First-principles data

Calculations on UAc3Tl3S8 [R-3m] with r2SCAN+rVV10 yield a d<sub>NN</sub>(U–S) of 2.74 Å, a d<sub>NN</sub>(Ac–S) of 2.96 Å and a d<sub>NN</sub>(Tl–S) of 3.26 Å.
Calculations on Ti<sub>4</sub>Ni<sub>2</sub>Zn<sub>5</sub> [#10] with r2SCAN meta-GGA yield a Ni–Ni nearest-neighbor distance of 2.48 Å, a d<sub>NN</sub>(Ni–Zn) of 2.50 Å, a Zn–Zn nearest-neighbor distance of 2.50 Å and a d<sub>NN</sub>(Ti–Ni) of 2.54 Å.